Computed values

We ran r2SCAN on Sc on Hf's site next to Y on Hf's site in HfZrO4 (Pc) (polar orthorhombic phase, Hf and Zr in alternate (001) planes, charge 0) (remark: such values missed their lab check) and found that its initial-state O 1s binding-energy shift from the perfect crystal (one atom 3.0 Å from the defect's centre, the higher in value of 2 sorts there) is -0.15 eV, its initial-state O 1s binding-energy shift from the perfect crystal (one atom 3.1 Å from the defect's centre) is -0.39 eV, its initial-state O 1s binding-energy shift from the perfect crystal (one atom 3.3 Å from the defect's centre) is -0.31 eV, its initial-state O 1s binding-energy shift from the perfect crystal (one atom 3.4 Å from the defect's centre, the lower in value of 2 sorts there) is -0.32 eV, its initial-state O 1s binding-energy shift from the perfect crystal (one atom 3.4 Å from the defect's centre, the higher in value of 2 sorts there) is -0.06 eV and its initial-state O 1s binding-energy shift from the perfect crystal (one atom 3.8 Å from the defect's centre) is 2.81 eV.